Computed values

At the optB88-vdW//r²SCAN+rVV10 level, the reaction NH2* + Hhfac → hfac* + NH3 (Hhfac = hexafluoroacetylacetone (enol)) on amorphous Si₃N₄ surface with 4.3 NH₂ nm⁻² and 4.3 NH nm⁻² (1.16 nm² cell) (remark: not checked against measurements; its edge-sharing tetrahedra may be unusually reactive; one patch of a glass that a learned potential made; the slab has a lower form) shows a reaction energy (from the separated reactants to the adsorbed products) of -0.92 eV, a reaction energy (from the separated reactants to the separated products) of -0.79 eV and a desorption energy of the gaseous product of 0.13 eV. According to rev-vdW-DF2, Mo on Se's site beside a vacancy of Se across the layer in free-standing monolayer 2H-MoSe₂ has a most stable charge with Fermi level in mid gap of 0.00 e. At the PBEsol ΔSCF on r²SCAN+rVV10 geometries level, a surface Zr atom (bonded to 6 O, and to O of the adsorbate; 1.3 Å below the adsorbate-free surface's top heavy atom) beside reacted H2O2 (split into HO2 (on Zr) and H (on O)) on hydroxylated monoclinic ZrO₂(1̄11) surface (4.5 bridging OH/nm²) (coverage 0.75 per nm²) (remark: its lab check passed, but had no case like this; its calibration, in a metal, may not carry over; other products may be lower; less sure for a transition metal in a compound) shows a core-level Zr 3d5/2 binding energy (from the vacuum level of the adsorbate-free surface, calibrated to one measured line) of 186.20 eV. At the r2SCAN level, an O atom (bonded to 1 In and 3 Ga at 1.96 to 2.28 Å) in amorphous indium gallium oxide with an atomic In:Ga ratio of 2:1 (defect-free, quenched sample 1) (remark: such values missed their lab check; a learned potential made the glass; the sign means little, as η is near 1) shows a quadrupole coupling C_Q of ¹⁷O of -1.87 MHz and a field-gradient asymmetry η of 0.91. According to HSE06, H on O's site in Cu2O (Pn-3m) (with the pure elements as reservoirs) (remark: not checked against measurements) has a formation energy with Fermi level in mid gap of 2.87 eV, a most stable charge with Fermi level in mid gap of 1 e, a formation energy with Fermi level at valence band top (charge +1) of 1.85 eV, a formation energy with Fermi level at valence band top (charge 0) of 3.16 eV and a formation energy with Fermi level at valence band top (charge -1) of 4.65 eV. According to r2SCAN, decohesion at a (111) layer of platinum atoms substituting for copper in Cu (copper) (Fm3̄m) (4.52 Pt per nm² or 1 per 4 primitive cells of the plane, neutral cell, cut between atomic planes 2.06 Å apart) (remark: not checked against measurements) has a relaxed work of separation (both faces together) of 3.06 J/m². At the ωB97M-V//ωB97X-D3(BJ) level, the gas-phase reaction GaCl₂(NSi₂H₆)⁻ → GaCl₂ + NSi₂H₆⁻ (remark: not checked against measurements) shows a dissociation energy at 0 K of 2.62 eV. According to r²SCAN with HSE06 band edges, titanium replacing germanium (TiGe) in ordered Ge₀.₂₅Si₀.₇₅ (P4̄m2) (an ordered alloy, in the growth that favours it most, with chemical potentials relative to the elements of -1.66 eV for Ti and 0 eV for Ge) (remark: not checked against measurements) has a formation energy with Fermi level at valence band top (charge +2) of 4.17 eV, a formation energy with Fermi level at valence band top (charge +1) of 4.09 eV, a formation energy with Fermi level at valence band top (charge 0) of 3.90 eV, a formation energy with Fermi level at valence band top (charge -1) of 5.12 eV, a formation energy with Fermi level at valence band top (charge -2) of 6.51 eV and a formation energy with Fermi level in mid gap of 3.90 eV. At the harmonic transition-state theory on optB88-vdW//rev-vdW-DF2 level, the reaction cyclo[CCHCHCHCH]* → cyclo[CCCHCHCH]* + H* on Al/Sc-terminated Al3Sc(111) precovered with 13.8 Al per nm² (1.16 nm² cell) (remark: the same calculation in rev-vdW-DF2 missed its lab check on clean surfaces' barriers) shows a log10 of the forward rate constant in s⁻¹ (200 °C) of 4.3, a log10 of the forward rate constant in s⁻¹ (300 °C) of 5.9 and a log10 of the forward rate constant in s⁻¹ (400 °C) of 7.0. According to PBEsol, the band of the rock of CH3 bonded to Si (mixed with the antisymmetric Si-C stretch of CH3 bonded to Si; the 3rd highest in wavenumber of 3 such; 3 modes per cell) at the reacting site after the step SiMe3Cl → SiMe3* + Cl* on unpassivated Si(100) reconstructed into asymmetric dimers with p(2×2) periodicity (1.2 nm² cell) (remark: the product may have lower forms) has a harmonic wavenumber (intensity-weighted mean) of 675 cm-1. At the transition-state theory on HSE06-D3(BJ)//r²SCAN+rVV10 level, the reaction MoO2(acac)2 → MoO2(acac)* + acac* (MoO2(acac)2 = bis(acetylacetonato)dioxomolybdenum) on amorphous TiO2 with 4.1 OH per nm² (1.46 nm² cell, gas at 10 Pa) (remark: r2SCAN+rVV10 missed its lab check on sticking probabilities; a higher saddle may lie on the way; a lower, reacted state exists; an unconfirmed saddle; an upper limit; crowded by its periodic images; one patch of a glass that a learned potential made; the product can fall back, so it assumes a further step that takes 1 s) shows a log10 of the net rate per site in s⁻¹, ignoring competing reactions (150 °C) of 2.2, a log10 of the net rate per site in s⁻¹, ignoring competing reactions (250 °C) of 1.6, a log10 of the net rate per site in s⁻¹, ignoring competing reactions (350 °C) of -0.4 and a log10 of the net rate per site in s⁻¹, ignoring competing reactions (450 °C) of -2.8. According to PBEsol, HfO₂ (Pca2₁) ((011) film at +3% biaxial strain) (remark: not checked against measurements) has a lattice constant a of 5.385 Å, a lattice constant b of 5.030 Å and a lattice constant c of 5.073 Å. At the optB88-vdW//r²SCAN+rVV10 level, the reaction O-H* + Mo(NMe2)4 → O-Mo(NMe2)3* + HNMe2 (with further changes of bonds; Mo(NMe2)4 = tetrakis(dimethylamido)molybdenum) on OH-terminated amorphous Ta₂O₅ (4.7 OH nm⁻²) (1.27 nm² cell) (remark: not checked against measurements; one patch of a glass that a learned potential made; other bonds change too; the path was followed in a higher electronic state; the slab has a lower form) shows a reaction energy (from the separated reactants to the adsorbed products) of -3.35 eV and a desorption energy of the gaseous product of 0.97 eV. At the LAK on r²SCAN geometries level, an In atom (bonded to 5 O at 2.09 to 2.23 Å) in amorphous indium gallium zinc oxide with an atomic ratio of In:Ga:Zn = 1:3:2 (defect-free, quenched sample 2) (remark: such values missed their lab check, which had only other elements; a learned potential made the glass) shows a quadrupole coupling C_Q of ¹¹⁵In of 237 MHz. According to LDA, wurtzite Al₀.₆₇Sc₀.₃₃N with 2.08% Si on the cation sublattice and 2.08% C on the anion sublattice (stress-free, one quasi-random Al31Sc16SiCN47 cell) (remark: the same calculation in r2SCAN+rVV10 missed its lab check) has an optical permittivity perpendicular to c of 5.43 and an optical permittivity along c of 5.77. At the optB88-vdW//r²SCAN+rVV10 level, the reaction MoCl5 → MoCl4* + Cl* at a full inhibitor layer of C6H6 (bound by C6H6 → C6H5* + ½ H2; 2.7 per nm²), less one molecule per cell, on clean tungsten (110) surface (1.48 nm² cell) (remark: not checked against measurements) shows a reaction energy (from the separated reactants to the adsorbed products) of -5.44 eV. According to ωB97M-V//ωB97X-D3(BJ), gaseous Rh(Me-amd) (name: (N,N'-dimethylacetamidinato)rhodium) (remark: a ground state's spin is unsure) has a Rh 5s share of the extra electron's orbital in the relaxed anion of 71 %, a N 2p share of the extra electron's orbital in the relaxed anion of 5 %, a share of the extra electron's orbital in the relaxed anion that lies outside the free atoms' occupied shells of 20 % and a root-mean-square radius of the extra electron's orbital in the relaxed anion of 2.7 Å. According to r²SCAN+rVV10, a rutile-based superlattice of TiO₂ and ZrO₂ layered parallel to the (001) plane (5 and 1 cation planes in turn, stress-free, space group Cmcm, the ideal rutile cell's axes a ≤ b) (remark: this method missed its lab check; the rutile cell can't hold a distortion that may lower it; undoped rutile TiO2 comes out much too soft) has a soft-mode frequency along a of 143 cm-1, a soft-mode frequency along b of 143 cm-1, a soft-mode frequency along c of 44 cm-1, a soft-mode share of the ionic permittivity along a of 0.62, a soft-mode share of the ionic permittivity along b of 0.62 and a soft-mode share of the ionic permittivity along c of 0.81. At the r²SCAN+rVV10//rev-vdW-DF2 level, SiBrN(CH₃)₂ adsorbate on TaSi₂(101̄2), Si-terminated (remark: the same calculation in rev-vdW-DF2 missed its lab check) shows a formation energy (against CH4(g), NH3(g), SiH4(g), HBr(g) and H2(g)) of -0.67 eV. At the HSE06 level, a substitutional copper impurity (CuC) in cubic diamond (carbon) (charge 0, spin 3/2, about Td symmetry, nucleus: C with 4 C at 1.54 to 1.55 Å, 2.96 Å from the atom with the most spin, mean of 12 alike) shows a principal ¹³C hyperfine value (smallest in size) of 1.51 MHz, a principal ¹³C hyperfine value (middle in size) of 2.50 MHz, a principal ¹³C hyperfine value (largest in size) of 2.88 MHz and a core-polarization part of the isotropic ¹³C hyperfine coupling of -0.55 MHz. According to B3LYP-D4/C-PCM, the fourth transition state in the aqueous cleavage of the Si-O bond of Si(OH)F2-OSiH3 (a cluster model of SiO2) by HO2⁻ (keeping its O-O bond) (3 further explicit waters, etchant at 1 mol/L, associative path; at this point: Si-O breaks) has a Si-O distance (bond to the leaving group) of 2.258 Å and a magnitude of the imaginary frequency of 91 cm-1. At the HSE06 level, a magnesium-site vacancy (VMg) in B1 magnesia (charge 0, spin 1, about D4h symmetry, nucleus: Mg with 6 O at 2.01 to 2.23 Å, 2.23 Å from the atom with the most spin, mean of 2 alike) (remark: HSE06, which gave the structure, may spread the hole too far) shows a quadrupole coupling eQVzz/h of ²⁵Mg of 6.48 MHz, a field-gradient asymmetry η of 0.00, a net spin on the atom (in its Voronoi cell) of 0.008 electrons, a net s spin on the atom (in its PAW sphere) of -0.002 electrons, a net p spin on the atom (in its PAW sphere) of 0.001 electrons and a net d spin on the atom (in its PAW sphere) of 0.003 electrons. At the r²SCAN+rVV10 on r²SCAN geometries level, a single Cu interstitial in densified amorphous SiO₂ (charge -1, Fermi level at mid-gap, mean over cells' lowest sites) (remark: not checked against measurements; the glass is a bond-switching model) shows a solution energy (against bulk Cu) of 3.90 eV and a solution energy (against a free Cu atom) of -0.23 eV. At the HSE06 level, Zn on In's site next to interstitial H in bixbyite In2O3 (Ia-3) (charge +1, spin 1/2, on the In site with 6 O at a mean 2.19 Å, about C1 symmetry, nucleus: O with 4 In at 2.14 to 2.29 Å, 2.66 Å from the atom with the most spin) shows a net p spin on the atom (in its PAW sphere) of 0.083 electrons.